Computed values

GGA-PBEsol predicts that In6AlN7 [R3m] has a formation energy of -0.14 eV/atom.

GGA-PBEsol gives ordered InP0.4Sb0.6 [Immm] a formation energy of 0.02 eV/atom.

PET-MAD-S 1.6 (machine-learned potential) predicts that Nb3Al2 [P4/mbm] has a formation energy of -0.32 eV/atom.

SevenNet-0 (machine-learned potential) predicts that ordered Al1.5In0.5O3 [C2/m] has a formation energy of -2.53 eV/atom.